DFT-PBEsol predicts that Ba2ZnSi in Amm2, no. 38 has a formation enthalpy of -0.3 eV per atom. DFT-PBEsol predicts that ordered In0.2Al0.8N in R-3m, no. 166 has an atomic volume of 9 A^3/atom. DFT-r2SCAN predicts that AuAlS2 in P2/c has a min. optical phonon freq. at Γ (imag. as negative) of 47.93 1/cm. DFT-HSE06 predicts that BiCuO4 in Cmmm, no. 65 ((001) plane strained biaxially by +1%) has an electronic density of states near the Fermi level (within about 0.2 eV) of 0.224 states/eV per atom, an E_strain of 1.893 meV atom⁻¹ and a mean in-plane stress σ_∥ (positive = tensile) of 2.589 GPa.